DFT results

Q: What does ωB97M-V//ωB97X-D3(BJ) give for gaseous ZrHF (name: fluorohydridozirconium) (remark: not checked against measurements)?
A: The ionisation energy (vertical) is 7.04 eV, the adiabatic IE is 6.94 eV, the EA_vert is 0.78 eV, the EA_ad is 0.84 eV and the vertical electron detachment energy of the anion is 0.86 eV.

Task: estimate the RPBE//rev-vdW-DF2 result for the surface reaction CHCHC(O)CHCCHC_ads → CCHC(O)CHCCHC_ads + H_ads on single-crystal Ru(0001).
Answer: activation barrier relative to the adsorbed reactant 0.27 eV